Q: What does PBEsol on HSE06 geometries give for Si on Zr's site next to Si on Zr's site in monoclinic ZrO2 (P21/c) (charge +1, spin 1/2, about C1 symmetry, nucleus: Zr with 7 O at 2.05 to 2.26 Å, 2.21 Å from the atom with the most spin)?
A: The quadrupole coupling eQVzz/h of ⁹¹Zr is -42.4 MHz and the net spin on the atom (in its Voronoi cell) is -0.009 electrons.

Task: estimate the PBEsol on HSE06 geometries result for Sr at the Hf position paired with Ti at the Hf position in ZrHfO$_4$ (Pc) (polar orthorhombic phase, Hf and Zr in alternate (001) planes, charge -1, spin 1/2, about C1 symmetry, nucleus: Zr with 7 O at 2.02 to 2.30 Å, 3.97 Å from the atom with the most spin) (remark: this charge is never the stable one).
Answer: quadrupole coupling eQVzz/h of ⁹¹Zr 22.3 MHz and net spin on the atom (in its Voronoi cell) 0.010 electrons

Q: What does DD-PBE0 on HSE06 geometries give for Ge at the Al position paired with Zr at the Al position in α-Al$_2$O$_3$ (charge -1, spin 1/2, about C3 symmetry, nucleus: Zr with 6 O at 2.01 to 2.18 Å, part of the defect, 2.68 Å from the atom with the most spin)?
A: The quadrupole coupling eQVzz/h of ⁹¹Zr is -10.7 MHz and the net spin on the atom (in its Voronoi cell) is 0.188 electrons.

Q: What does r2SCAN on HSE06 geometries give for Al at the Si position paired with Al at the Si position in zircon-type ZrSiO$_4$ (charge -1, spin 1/2, about Cs symmetry, nucleus: Zr with 8 O at 2.11 to 2.34 Å, 2.34 Å from the atom with the most spin) (remark: this charge is never the stable one)?
A: The quadrupole coupling eQVzz/h of ⁹¹Zr is -17.7 MHz and the net spin on the atom (in its Voronoi cell) is -0.010 electrons.

Q: What does r2SCAN on HSE06 geometries give for Al at the Y position paired with Zr at the Y position in cubic Y$_2$O$_3$ (charge 0, spin 1/2, on the Y site with 6 O at a mean 2.28 Å and the Y site with 6 O at a mean 2.28 Å, about C1 symmetry, nucleus: Zr with 6 O at 2.01 to 2.23 Å, part of the defect, 6.01 Å from the atom with the most spin) (remark: not checked against measurements; the sign means little, as η is near 1)?
A: The quadrupole coupling eQVzz/h of ⁹¹Zr is 29.3 MHz.